Computed values

Q: What does r2SCAN+rVV10 give for calcium oxide (100) [Fm-3m] covered by ZrNi3(10-10) [P6_3/mmc] (remark: this method failed a lab check: work of separation)?
A: The ideal work of separation (W_sep) is 1.36 J m-2.

Task: estimate the r2SCAN+rVV10 result for ruthenium aluminide (110) in contact with lanthanum scandate (100) (orthorhombic perovskite structure) (remark: this method failed a lab check: a work of adhesion's change between two substrates).
Answer: separation work 1.44 J m-2, effective work of adhesion min(W_sep, 2γ_metal) 1.44 J m-2 and Young–Dupré contact angle 118 deg

Task: estimate the r2SCAN+rVV10 result for calcium stannate (001) [Pnma] covered by magnesium aluminate (110) [Fd-3m].
Answer: ideal work of separation (W_sep) 2.69 J m-2, minimum interfacial distance 1.79 Å and interfacial dipole 0.398 eV

Q: What does r2SCAN+rVV10 give for Fm-3m NaBr(100) on P4/nmm PrSF(001)?
A: The ideal work of separation (W_sep) is 0.683 J m-2, the minimum interfacial distance is 2.73 Å and the interfacial dipole is -1.30 eV.